Simulation summary

ZrMnZn2Cu2 in Imm2 by r²SCAN → orbital part of the moment on the most strongly magnetic element 0.007 Bohr magnetons, ΔH_mix relative to ZrMnZn4 (F-43m) and ZrMnCu4 (F-43m) -43.72 meV per atom, Poisson's ratio (Voigt–Reuss–Hill average) 0.290, polycrystalline longitudinal elastic wave velocity vl 5.137 km/s, polycrystalline transverse sound velocity 2.795 km/s, Debye characteristic temperature from elastic data 381.3 K
(0001) CrAl3 surface in P63/mmc, slab thickness = 6.8 Å by r²SCAN (remark: doubtful) → orbital part of the moment on the most strongly magnetic element -0.004 Bohr magnetons
Co2Cu2Al in I4/mmm by GGA-PBEsol → orbital part of the moment on the most strongly magnetic element 0.020 Bohr magnetons, Poisson's ratio (Voigt–Reuss–Hill average) 0.325, polycrystalline longitudinal elastic wave velocity vl 5.917 km/s, polycrystalline transverse sound velocity 3.011 km/s, Debye characteristic temperature from elastic data 449.7 K
Co5Si3 in Cmmm by r²SCAN (remark: doubtful) → orbital part of the moment on the most strongly magnetic element 0.015 Bohr magnetons
MnSeTe in P3m1 by DFT-LDA → orbital part of the moment on the most strongly magnetic element 0.051 Bohr magnetons
Nb4CrFeB4 in P4/m by r²SCAN → orbital part of the moment on the most strongly magnetic element 0.054 Bohr magnetons, ΔH_mix relative to Nb2FeB2 (P4/mbm) and Nb2CrB2 (P4/mbm) -6.336 meV per atom, Poisson's ratio (Voigt–Reuss–Hill average) 0.210, polycrystalline longitudinal elastic wave velocity vl 8.149 km/s, polycrystalline transverse sound velocity 4.940 km/s, Debye characteristic temperature from elastic data 721.6 K
V4Co3Os in Im-3m by r²SCAN → orbital part of the moment on the most strongly magnetic element 0.044 Bohr magnetons, Poisson's ratio (Voigt–Reuss–Hill average) 0.323, polycrystalline longitudinal elastic wave velocity vl 6.138 km/s, polycrystalline transverse sound velocity 3.138 km/s, Debye characteristic temperature from elastic data 450.7 K
RhNi3 in Pm-3m by rVV10 → orbital part of the moment on the most strongly magnetic element 0.057 Bohr magnetons